{"formula": "(010) NbAl surface", "sg": "Cmmm", "case": "d_slab = 12.9 Å", "xc": "r2SCAN+rVV10", "remark": "doubtful: it includes the strain energy of another functional's geometry", "surface energy [J/m2]": 2.04}